DFT results

| compound | symmetry | system | theory | remark | result |
|---|---|---|---|---|---|
| indium zinc oxide (amorphous, 2 In per 1 Zn) | - | hydroxyl's O at interstitial H (charge +1) | r2SCAN with half a core hole | such values missed their lab check; a learned potential made the glass; some sites aren't minima in HSE06; some sites include a lasting rearrangement of the glass | 1σ width of the distribution of O K-edge absorption centroid shifts over 32 sites 0.22 eV; O K-edge XAS centroid shift versus the same atom in the defect-free cell, averaged over 5 sites with 2 In neighbours 1.48 eV; change in centroid energy of an atom's O K-edge absorption on introducing the defect, averaged over the 10 sites with a first coordination shell of 2 In and 1 Zn 1.54 eV; O K-edge XAS centroid shift versus the same atom in the defect-free cell, averaged over 10 sites with 3 In neighbours 1.45 eV; change in centroid energy of an atom's O K-edge absorption on introducing the defect, averaged over the 3 sites with a first coordination shell of 1 In and 1 Zn 1.79 eV; change in centroid energy of an atom's O K-edge absorption on introducing the defect, averaged over the 4 sites with a first coordination shell of 1 In and 2 Zn 1.34 eV |
| wurtzite ZnO | P63mc | Os on Zn's site, charge +1, spin 3/2, about Cs symmetry, nucleus: Zn with 4 O at 1.95 to 1.97 Å, 3.53 Å from the atom with the most spin, mean of 2 alike | r2SCAN on HSE06 geometries | the ground state is unsure; the isotropic part lacks core polarization | a_iso(⁶⁷Zn) 4.44 MHz; Zn-67 anisotropic HFCC A_dip (A∥ = A_iso + 2A_dip) 0.27 MHz |
| 4H-silicon carbide | - | Sc substituting for Si adjacent to a C self-interstitial, 4H polytype, charge 0, spin 1/2, on the quasi-cubic site of Si, about Cs symmetry, nucleus: Si with 4 C at 1.75 to 1.86 Å, 2.82 Å from the atom with the most spin | DD-PBE0 on HSE06 geometries | - | atomic spin population (Voronoi partitioning) 0.055 electrons |
| the reaction CHCC* → CH* + C2* on Al-terminated D023-ZrAl3(110) | - | - | harmonic transition-state theory on RPBE//rev-vdW-DF2 | - | log10 k_fwd (s⁻¹) at 200 °C -4.6; log10 k_fwd (s⁻¹) at 300 °C -1.6; log10 k_fwd (s⁻¹) at 400 °C 0.6; common logarithm of the rate constant of the back reaction in s⁻¹ per site, at 300 °C and unit coverages 2.8 |